DFT results

Q: What does harmonic transition-state theory on RPBE//rev-vdW-DF2 give for the reaction SiBr* → Br* + Si* on Mo(110) (remark: the saddle is mainly another motion than the bond's breaking)?
A: The log10 of the forward rate constant in s⁻¹ at 200 °C is 8.3, the log10 of the forward rate constant in s⁻¹ at 300 °C is 9.0, the log10 of the forward rate constant in s⁻¹ at 400 °C is 9.4 and the log10 of the backward rate constant in site⁻¹ s⁻¹ at 300 °C and unit coverages is 3.5.

Task: estimate the r2SCAN with HSE06 band edges result for the point defect C_Be in wurtzite beryllium oxide [P63mc] (remark: such peaks were too low in GaN).
Answer: vertical emission energy for radiative hole capture by the 0 state 2.22 eV

Q: What does transition-state theory on r2SCAN+rVV10 give for the reaction Si-O + NH3 → Si-NH2 + H-O of one molecule with one Si-O bond in borophosphosilicate glass (BPSG) with 3 B and 2 P atoms per 14 Si atoms (Si28B6P4O75 cell) (scission of a representative 1.64 Å bond, with 4 O around the attacked silicon and 2 Si subtending 128° at the leaving oxygen) (remark: not checked against measurements; the glass is a bond-switching model; other bonds change too; rough, as the saddle's unstable mode wasn't resolved; no tunnelling or back reaction)?
A: The log₁₀ k_eff (effective rate per bond in s⁻¹, equilibrium with 1 bar gas, 400 °C) is -8.2 and the log₁₀ k_eff (effective rate per bond in s⁻¹, equilibrium with 1 bar gas, 900 °C) is -2.6.

Q: What does r2SCAN on r2SCAN+rVV10 geometries give for an I atom (in H7HfIN3Si; bonded to Si) of the adsorbed product of the step Hf-N-H* + SiH2I2 → Hf-N-SiH2I* + HI (earlier: HfCl4 binds at N-H and loses Cl as HCl, then NH3 replaces the grafted group's Cl with NH2, releasing HCl (three times)) on (0001)-oriented β-Si3N4 with surface concentrations of 6.0 × 10¹⁴ NH2/cm² and 6.0 × 10¹⁴ NH/cm² (coverage 0.67 × 10¹⁴ cm⁻²) (remark: the product may have lower forms)?
A: The Q_Bader of I (ground state) is -0.64 e, the Bader charge of I with the core hole (hole charge included) is 0.08 e and the increase in the adsorbate's Bader electron population with the core hole (an overestimate of the charge transfer) is 0.12.

Q: What does r2SCAN with semicore states give for an In atom (bonded to 6 O at 2.12 to 2.34 Å) in amorphous InGaZnO4 (defect-free, quenched sample 8) (remark: such values missed their lab check, which had only other elements; a learned potential made the glass)?
A: The quadrupole coupling constant C_Q of ¹¹⁵In is 153 MHz.

Task: estimate the PBE0-D3(BJ)//ωB97X-D3(BJ) result for the gas-phase dissociation Mo(cod)(CO)2 → Mo(cod)(CO) + CO (cod: 1,5-cyclooctadiene) (remark: not checked against measurements).
Answer: bond dissociation energy (BDE) at 0 K 2.08 eV

Q: What does ωB97M-V//r2SCAN+rVV10 give for H2 on am-HfO2 with a surface OH concentration of 6.7×10¹⁴ cm⁻² (undissociated, 0.84 molecules/nm²) (remark: not checked against measurements; one small patch, and a learned potential made the glass)?
A: The binding energy to the surface (negative if bound) is -0.15 eV.

Task: estimate the r2SCAN on r2SCAN+rVV10 geometries result for a surface Cu atom (bonded to 9 Cu, and to Mo of the adsorbate; 0.1 Å below the adsorbate-free surface's top heavy atom) beside intact adsorbed MoOCl4 on pristine copper (111) substrate (coverage 1.14 × 10¹⁴ cm⁻²) (remark: at best metastable, as a reacted form is lower).
Answer: Q_Bader of Cu (ground state) -0.02 e and Bader charge of Cu with the core hole (hole charge included) 0.47 e

Task: estimate the r2SCAN on r2SCAN+rVV10 geometries result for one Ne atom in amorphous SiO2 of ordinary density, built by bond switching (remark: the same calculation in r2SCAN+rVV10 missed its lab check on average over such films; the glass is a bond-switching model; in some cells the top is approximate, as no saddle converged).
Answer: median Ea for permeation (highest transition state on the easiest route through the glass vs. the free gas, n = 5 cells) 0.21 eV and median diffusion barrier over 5 cells (highest point on the lowest-barrier path through the glass, relative to the lowest-energy site) 0.28 eV

Q: What does rev-vdW-DF2 on r2SCAN+rVV10 geometries give for one Pt atom on free-standing pristine graphene sheet under 6% biaxial tension (remark: the same calculation in r2SCAN+rVV10 missed its lab check)?
A: The −ΔE_ads at the most stable site, relative to the free atom is 2.32 eV and the energy at the penetration transition state, referenced to the free atom is 2.44 eV.

Task: estimate the r2SCAN+rVV10 result for the etch step *WO2 + *Cl → WO2Cl(g) (the W is an adatom, and takes Cl from the terrace) on W(110) + 3.5 Cl nm⁻² (terrace) (1.13 nm² slab cell) (remark: not checked against measurements; the open-shell product is less sure).
Answer: reaction energy to the separated products 6.20 eV and desorption energy of the product molecule 5.72 eV

Task: estimate the scalar-relativistic PBE0 result for the Al–Cd pair (neutral atoms, isolated) (lowest state identified, atoms colliding head-on, vs. initial relative kinetic energy) (remark: not checked against measurements).
Answer: classical turning point at 1 eV 2.124 Å, classical turning point at 3 eV 1.901 Å, classical turning point at 10 eV 1.591 Å, classical turning point at 30 eV 1.294 Å, classical turning point at 100 eV 1.011 Å and classical turning point at 300 eV 0.774 Å

Q: What does rev-vdW-DF2//r2SCAN+rVV10 give for the reaction N(surface) + 3 HF(g) → 3 F(surface) + NH3(g) on initially bare AlN(10-10), after replacing 6.5 N per nm² by 3 F each (0.93 nm² cell) (remark: not checked against measurements; a rebuilt layer, which a real surface needn't reach)?
A: The mean energy of reaction for building up this coverage from zero is -4.76 eV and the mean reaction energy between 4.3 nm⁻² and this coverage is -3.85 eV.

Task: estimate the DD-r2SCAN result for the point defect Ni_Zn in zinc oxide (ground-state structure at each charge state q) (remark: not checked against measurements).
Answer: lowest of the three principal elastic dipole components, charge +1, Fermi level pinned to the VBM (positive = lattice dilation) -0.3 eV, intermediate principal value of the force dipole tensor (elastic dipole, positive for dilation of the crystal) in the +1 charge state, EF at the valence band top 0.7 eV and largest elastic dipole eigenvalue at charge +1, Fermi energy at the valence-band maximum (positive if the lattice expands) 0.7 eV

Q: What does binary-encounter-Bethe (BEB) theory on Hartree-Fock orbitals with an ωB97M-V threshold give for gaseous SiMe2Br (name: bromodimethylsilicon) (remark: not checked against measurements)?
A: The Maxwell-averaged electron ionisation rate coefficient ⟨σv⟩ at Te = 2 eV is 5.8e-16 m³/s, the Maxwell-averaged electron ionisation rate coefficient ⟨σv⟩ at Te = 3 eV is 3.7e-15 m³/s, the Maxwell-averaged electron ionisation rate coefficient ⟨σv⟩ at Te = 5 eV is 2.1e-14 m³/s and the Maxwell-averaged electron ionisation rate coefficient ⟨σv⟩ at Te = 10 eV is 1e-13 m³/s.

Q: What does ωB97M-V//PBE0-D3(BJ) give for the gas-phase reaction Zn(NMe2)2 → ZnH(NMe2) + MeN=CH2 (remark: not checked against measurements)?
A: The ΔH_rxn at 298 K is 89.7 kJ mol⁻¹, the ΔrG (298 K, 1 bar) is 40 kJ mol⁻¹, the ΔrG (500 K, 1 bar) is 3 kJ mol⁻¹ and the ΔrG (700 K, 1 bar) is -35 kJ mol⁻¹.